Within DFT (r2SCAN), Fe substituting for Ru (site 1 of 2) in Ru2RhCo5 [P3m1] (12.5% Fe) is found to have a near-Fermi-level density of states (DOS, window half-width ≈ 0.4 eV) of 0.993 states/eV per atom, a spin polarization near EF of -29.08 %, a total spin moment per cell of 41.54 μB and a maximum spin magnetic moment on a single atom of 2.931 μB.

Ti4C2SSe [P-6m2] was studied in DFT (LDA), where its near-Fermi-level density of states (DOS, window half-width ≈ 0.4 eV) equals 0.320 states/eV per atom.

Substitutional Pb on the In site in VInMgO4 [Imma] (1 in 4) was studied in OFR2, where its near-Fermi-level density of states (DOS, window half-width ≈ 0.4 eV) equals 0.254 states/eV per atom, its spin polarization near EF equals 99.99 %, its total spin moment per cell equals 7 μB and its maximum spin magnetic moment on a single atom equals 1.628 μB.

Within r2SCAN+SOC, a neutral Mg-on-La antisite defect in La3MgO [Pm-3m] (40-atom cell) is found to have a near-Fermi-level density of states (DOS, window half-width ≈ 0.4 eV) of 0.811 states/eV per atom.